{"formula": "(101) surface of α-cristobalite SiO2 with a single-silanol density of 4.9 nm⁻²", "case": "C atom (in C4H10GaO3; bonded to 3 H and C; one of 2 alike) of the adsorbed product of the step O-GaEt2* + O3 → O-GaEt(OOOEt)* (earlier: GaEt3 binds at O-H and loses Et as C2H6), surface coverage 0.61 nm⁻²", "xc": "r2SCAN on r2SCAN+rVV10 geometries", "remark": "the product may have lower forms", "C Bader charge (ground state) [e]": 0.04, "C Bader charge (core-hole state, incl. hole charge) [e]": -1.11, "adsorbate Bader electron gain in the core-hole state (overstates charge transfer)": 0.05, "range (max − min) of C 1s shifts over like atoms in the initial-state approximation [eV]": 0.18}
{"formula": "rutile GeO2", "sg": "P42/mnm", "case": "Al on Ge's site next to Si on Ge's site, charge 0, spin 1/2, about Cs symmetry, nucleus: O with 1 Si at 1.94 Å, 1 Al at 2.01 Å and 1 Ge at 2.02 Å, with the most spin", "xc": "HSE06", "p-projected spin magnetization within the atom's PAW sphere [electrons]": 0.654}